First-principles data

| Formula | System | Method | Remark | Result |
|---|---|---|---|---|
| gaseous WF6(thf) | name: hexafluoro(tetrahydrofuran)tungsten | r²SCAN-D4//ωB97X-D3(BJ) | not checked against measurements | first vertical ionization energy 10.53 eV; adiabatic ionisation energy (cation relaxes to weakly associated fragments) 8.93 eV; vertical electron affinity (VEA) 1.19 eV; adiabatic electron affinity (anion is a weakly bound complex of fragments) 2.71 eV; E(neutral) − E(anion) at the optimised anion geometry (weakly bound fragments) 3.35 eV |
| loss of one H atom from adsorbed Si$_2$H$_6$ to the Ru(10$\bar{1}$5) surface, leaving SiH$_3$SiH$_2$* and H*, at an oxygen precoverage of 8.9 atoms per nm² | surface cell area 1.35 nm² | harmonic transition-state theory on r²SCAN+rVV10//rev-vdW-DF2 | the same calculation in rev-vdW-DF2 missed its lab check on clean surfaces' barriers; the search may have missed a lower arrangement of the layer; the barrier may be too low, as DFT didn't follow the whole path | log10(reaction probability per collision from the gas) at 300 °C, site blocking by the layer ignored 0.0 |
| cluster of 6 nickel atoms on hydroxylated monoclinic HfO$_2$($\bar{1}$11) with terminal and bridging OH densities of 2.3 and 2.3 per nm² | no chemical reaction with the support | rev-vdW-DF2 | the same calculation in r2SCAN+rVV10 missed its lab check; the program warned about an electronic state | energy of the heaped or upright form relative to the flat-lying form -0.95 eV |
| monoclinic Hf$_{0.5}$Zr$_{0.5}$O$_2$, space group P21/c, doped with lutetium (6.25% of cation sites) and containing 1.56% compensating oxygen vacancies | film constrained in plane to the (001) net of the polar phase, biaxially strained by 0%, own lowest-energy orientation, alloy modeled by one Hf$_{15}$Zr$_{15}$Lu$_2$O$_{63}$ SQS | r²SCAN+rVV10 | not checked against measurements | relative energy with respect to the ferroelectric Pca2_1 film -26.0 meV per formula unit |